VPtB(001) slab [Cmcm], 4.4 Å slab
functional: DFT (r2SCAN)
density of states within about 0.2 eV of the Fermi level: 0.764 states/eV per atom

MnNi5(010) slab [Cmmm], 5.2 Å slab
functional: PBEsol+SOC
density of states within about 0.2 eV of the Fermi level: 1.483 states/eV per atom
largest spin moment on one atom: 2.691 μB
largest orbital moment on one atom, in size: 0.044 μB

SrMgAu2Zn2 [P-3m1], (11-20) surface, 4.5 Å film
functional: DFT (PBEsol)
density of states within about 0.2 eV of the Fermi level: 0.522 states/eV per atom

Y3Ru2Zn [P4/mmm], (101) surface, 12.9 Å film
functional: GAM
density of states within about 0.2 eV of the Fermi level: 0.701 states/eV per atom

Ti2NiAs [P21/m], (100) surface, 9.3 Å film
functional: r2SCAN+rVV10
density of states within about 0.2 eV of the Fermi level: 0.881 states/eV per atom

Mn2As, (110)-oriented slab, thickness ≈ 8 Å
functional: optPBE-vdW
remark: doubtful
density of states within about 0.2 eV of the Fermi level: 0.701 states/eV per atom
spin polarisation near the Fermi level: 41.43 %
largest spin moment on one atom: 2.822 μB

Ni6Zn2N(111) slab [Fm-3m], 4.2 Å slab
functional: DFT (r2SCAN)
density of states within about 0.2 eV of the Fermi level: 0.889 states/eV per atom

SnZn2Sb2(100) slab [I4cm], 16.6 Å slab
functional: optPBE-vdW
density of states within about 0.2 eV of the Fermi level: 0.273 states/eV per atom